trigonal WTaS2Se2 (P3m1, No. 156) was studied in r²SCAN+D3(BJ), where its cell volume per atom equals 20.0 Å³ per atom.
orthorhombic NiFe2 (Cmme, No. 67) was studied in r2SCAN, where its cell volume per atom equals 11.3 Å³ per atom.
rhombohedral Hf5CN4 (R-3m, No. 166) was studied in PBEsol, where its cell volume per atom equals 11.5 Å³ per atom.
trigonal ScInO3 (P3m1, No. 156) (-1.2% biaxial strain in the (11-20) plane) was studied in MACE-MPA-0 (machine-learned potential), where its cell volume per atom equals 12.0 Å³ per atom.